Simulation summary

Hf3Se5S in P31m; revPBE; orientationally averaged effective hole mass (harmonic average) 0.303 mₑ
trigonal Al4In4Sc3YN12 in P3m1, No. 156; GGA-PBEsol; orientationally averaged effective hole mass (harmonic average) 0.710 mₑ; shear modulus (VRH average) 116.5 GPa; modulus of elasticity (Hill average) 294.1 GPa; elastic constant C11 380.6 GPa; elastic constant C12 135.8 GPa; elastic constant C13 99.53 GPa
rhombohedral GaAlS3 in R3c, No. 161; GGA-PBEsol; orientationally averaged effective hole mass (harmonic average) 0.599 mₑ; shear modulus (VRH average) 45.90 GPa; modulus of elasticity (Hill average) 119.6 GPa; elastic constant C11 173.5 GPa; elastic constant C12 78.48 GPa; elastic constant C13 59.35 GPa
monoclinic ordered Sn0.25Ge0.75O2 in C2/m, No. 12; TASK; orientationally averaged effective hole mass (harmonic average) 1.247 mₑ
orthorhombic InAlY2N4 in Pmm2, No. 25; GGA-PBEsol (remark: doubtful); orientationally averaged effective hole mass (harmonic average) 0.538 mₑ
PdSeO3 in P21/m; optB88-vdW; orientationally averaged effective hole mass (harmonic average) 2.096 mₑ
Cd6TeSSe4 in Cm; PBEsol+D3; orientationally averaged effective hole mass (harmonic average) 0.165 mₑ
monoclinic ordered GeS0.5Se0.5 in Pm, No. 6, freestanding sheet, number of layers: 2; GLLB-SC; orientationally averaged effective hole mass (harmonic average) 0.361 mₑ
trigonal bismuth telluride iodide in P3m1, No. 156, freestanding sheet, number of layers: 3; DFT-LDA; orientationally averaged effective hole mass (harmonic average) 0.949 mₑ
monoclinic Sn3S4Se2 in Cm, No. 8; PBE+D3(BJ); orientationally averaged effective hole mass (harmonic average) 1.116 mₑ
triclinic ZrHf2Si3N8 in P1, No. 1; GGA-PBE; orientationally averaged effective hole mass (harmonic average) 1.469 mₑ
cubic ordered Li2Se0.25S0.75 in Pm-3m, No. 221; PBE+D3(BJ); orientationally averaged effective hole mass (harmonic average) 0.672 mₑ